α-cristobalite SiO2(101) with 4.9 single silanols per nm², Al atom (in C4H10AlO4; bonded to O and C, and to 2 O of the surface) of the adsorbed product of the step O-AlMe(OiPr)* + O3 → O-AlMe(OCMe2-OOOH)* (earlier: AlMe2(OiPr) monomer binds at O-H and loses Me as CH4), coverage 0.61 per nm² by r2SCAN on r2SCAN+rVV10 geometries (remark: the product may have lower forms) -> ground-state q_Bader(Al) 2.42 e, QTAIM charge of Al in the presence of the core hole, including the hole's charge 2.76 e, core-hole-induced increase in the adsorbate's Bader electron count (overestimates CT) 0.23